DFT results

MnS2O6F2 (P-3)
functional: r2SCAN+U+rVV10 and HSE06
frequency of the strongest IR mode: 1247 cm-1
maximum IR mode intensity: 3318 km/mol
infrared intensity sum: 5317 km/mol
maximum polar LO phonon wavenumber: 1343 cm-1

Sr2MnAs2 (#72)
functional: r2SCAN+rVV10 and PBEsol+U
frequency of the strongest IR mode: 121 cm-1
maximum IR mode intensity: 235 km/mol
infrared intensity sum: 1157 km/mol
maximum polar LO phonon wavenumber: 237 cm-1

PuOF (#129)
functional: r2SCAN and HSE06
frequency of the strongest IR mode: 290 cm-1
maximum IR mode intensity: 1309 km/mol
infrared intensity sum: 1751 km/mol
maximum polar LO phonon wavenumber: 527 cm-1

Sr2Mn3O8 (C2/m)
functional: r2SCAN+U and HSE06
frequency of the strongest IR mode: 386 cm-1
maximum IR mode intensity: 1698 km/mol
infrared intensity sum: 11551 km/mol
maximum polar LO phonon wavenumber: 718 cm-1

Sr4AsNTe (#63)
functional: r2SCAN+rVV10 and r2SCAN
frequency of the strongest IR mode: 344 cm-1
maximum IR mode intensity: 1275 km/mol
infrared intensity sum: 4751 km/mol
maximum polar LO phonon wavenumber: 410 cm-1

AgTeO4 (#14)
functional: PBEsol+U
frequency of the strongest IR mode: 464 cm-1
maximum IR mode intensity: 755 km/mol
infrared intensity sum: 4990 km/mol
maximum polar LO phonon wavenumber: 676 cm-1

Cs2CoSiO4 (#36)
functional: r2SCAN+U and HSE06
frequency of the strongest IR mode: 893 cm-1
maximum IR mode intensity: 1181 km/mol
infrared intensity sum: 4097 km/mol
maximum polar LO phonon wavenumber: 973 cm-1

Sr3Lu4O9 (#146)
functional: r²SCAN
frequency of the strongest IR mode: 326 cm-1
maximum IR mode intensity: 2975 km/mol
infrared intensity sum: 11651 km/mol
maximum polar LO phonon wavenumber: 676 cm-1

TlClO3 (#160)
functional: r²SCAN
frequency of the strongest IR mode: 916 cm-1
maximum IR mode intensity: 1660 km/mol
infrared intensity sum: 2111 km/mol
maximum polar LO phonon wavenumber: 994 cm-1

SrVO3 (#11)
functional: r2SCAN+U and HSE06
frequency of the strongest IR mode: 642 cm-1
maximum IR mode intensity: 1974 km/mol
infrared intensity sum: 4805 km/mol
maximum polar LO phonon wavenumber: 894 cm-1

K3Cu3As2 (#166)
functional: r²SCAN
frequency of the strongest IR mode: 249 cm-1
maximum IR mode intensity: 251 km/mol
infrared intensity sum: 689 km/mol
maximum polar LO phonon wavenumber: 298 cm-1

Y2MgPdO6 (P21/c)
functional: r²SCAN
frequency of the strongest IR mode: 472 cm-1
maximum IR mode intensity: 943 km/mol
infrared intensity sum: 7389 km/mol
maximum polar LO phonon wavenumber: 688 cm-1

Ba2SeS6 (#2)
functional: r2SCAN+rVV10 and r2SCAN
frequency of the strongest IR mode: 456 cm-1
maximum IR mode intensity: 191 km/mol
infrared intensity sum: 1146 km/mol
maximum polar LO phonon wavenumber: 478 cm-1

LaCO (#12)
functional: r²SCAN
frequency of the strongest IR mode: 244 cm-1
maximum IR mode intensity: 414 km/mol
infrared intensity sum: 2089 km/mol
maximum polar LO phonon wavenumber: 526 cm-1

Ba2CoUO6 (#225)
functional: r2SCAN+U and HSE06
frequency of the strongest IR mode: 550 cm-1
maximum IR mode intensity: 4533 km/mol
infrared intensity sum: 8028 km/mol
maximum polar LO phonon wavenumber: 675 cm-1

ScTiSbO6 (#163)
functional: r²SCAN
frequency of the strongest IR mode: 297 cm-1
maximum IR mode intensity: 3114 km/mol
infrared intensity sum: 11461 km/mol
maximum polar LO phonon wavenumber: 746 cm-1

ZnGaAlF6 (#149)
functional: r²SCAN
frequency of the strongest IR mode: 566 cm-1
maximum IR mode intensity: 817 km/mol
infrared intensity sum: 2680 km/mol
maximum polar LO phonon wavenumber: 645 cm-1

MnGa2Se4 (#121)
functional: r2SCAN and PBEsol+U
frequency of the strongest IR mode: 216 cm-1
maximum IR mode intensity: 673 km/mol
infrared intensity sum: 1359 km/mol
maximum polar LO phonon wavenumber: 289 cm-1

hexagonal perovskite Ba3MgSb2O9
functional: r²SCAN
frequency of the strongest IR mode: 295 cm-1
maximum IR mode intensity: 1892 km/mol
infrared intensity sum: 9464 km/mol
maximum polar LO phonon wavenumber: 747 cm-1

Sr2Ti4O9F2 (C2/m)
functional: r²SCAN
frequency of the strongest IR mode: 451 cm-1
maximum IR mode intensity: 4030 km/mol
infrared intensity sum: 25959 km/mol
maximum polar LO phonon wavenumber: 948 cm-1

In3AlAs4 (#215)
functional: r2SCAN+rVV10 and r2SCAN
frequency of the strongest IR mode: 334 cm-1
maximum IR mode intensity: 882 km/mol
infrared intensity sum: 1924 km/mol
maximum polar LO phonon wavenumber: 344 cm-1

SrAl2S4 (#66)
functional: r²SCAN
frequency of the strongest IR mode: 397 cm-1
maximum IR mode intensity: 947 km/mol
infrared intensity sum: 2818 km/mol
maximum polar LO phonon wavenumber: 518 cm-1

K2Pb3(CO3)3F2 (P63/mmc)
functional: r2SCAN+rVV10 and r2SCAN
frequency of the strongest IR mode: 1436 cm-1
maximum IR mode intensity: 7003 km/mol
infrared intensity sum: 11928 km/mol
maximum polar LO phonon wavenumber: 1501 cm-1

MoO(PO4) (#9)
functional: r2SCAN+U and HSE06
frequency of the strongest IR mode: 978 cm-1
maximum IR mode intensity: 2334 km/mol
infrared intensity sum: 8922 km/mol
maximum polar LO phonon wavenumber: 1185 cm-1